First-principles data

Task: estimate the r²SCAN result for tetragonal Ta2MoIr intermetallic in P4/mmm, No. 123.
Answer: ρ × λ (worst axis) 12.4 ×10⁻¹⁶ Ω m²

Q: What does r²SCAN give for V3S5 in P-1?
A: The ρ × λ (worst axis) is 152 ×10⁻¹⁶ Ω m² and the current spin polarisation P is 100 %.

Q: What does r²SCAN give for orthorhombic Au6SnBi intermetallic in Pmm2, No. 25?
A: The ρ × λ (worst axis) is 18.9 ×10⁻¹⁶ Ω m².

Q: What does r²SCAN give for orthorhombic Sc3Ni4Ge4 (scandium nickel germanide) in Immm, No. 71?
A: The ρ × λ (worst axis) is 62.7 ×10⁻¹⁶ Ω m².

Task: estimate the r²SCAN result for SrCuSn in P-6m2.
Answer: ρ × λ (worst axis) 21.5 ×10⁻¹⁶ Ω m²

Q: What does r²SCAN give for monoclinic C2Hf3O in C2/m, No. 12?
A: The ρ × λ (worst axis) is 20.7 ×10⁻¹⁶ Ω m².

Task: estimate the r²SCAN result for orthorhombic YMg5Au2 intermetallic in Immm, No. 71.
Answer: ρ × λ (worst axis) 12.6 ×10⁻¹⁶ Ω m²

Q: What does r²SCAN give for rhombohedral RhIrPdPt intermetallic in R3m, No. 160?
A: The ρ × λ (worst axis) is 9.43 ×10⁻¹⁶ Ω m².